Computed values

With r2SCAN ΔSCF, we obtain for the Al_Mg–Hᵢ center in MgO (Fm3̄m, No. 225) (charge 0, atom: Mg with 1 H at 1.72 Å and 6 O at 2.04 to 2.60 Å, 1.7 Å from the defect) (remark: such values missed their lab check, which had only other elements; the frozen core may make Mg's shifts 10 to 20% too large) a Mg 2p binding energy shift with respect to the pristine bulk of -0.18 eV, an initial-state term of ΔE_B(Mg 2p) (defective minus perfect crystal) of -0.07 eV and a core-hole screening component of the magnesium 2p XPS chemical shift vs. the defect-free crystal of -0.11 eV.